isolated Zn adatom on H-passivated Si(111) with one H per top-layer Si atom | rev-vdW-DF2 (remark: the same calculation in r2SCAN+rVV10 missed its lab check on barriers) | hopping barrier along the easiest diffusion direction 0.006 eV
single Mo_ad on Mo-substituted Cu(100) (top-layer Mo atomic fraction 0.25) | PBEsol (remark: not checked against measurements; a lower route may have been missed; the added element's arrangement is assumed) | hopping barrier along the easiest diffusion direction 1.038 eV | Ea (exchange mechanism, adatom with surface atom) 0.305 eV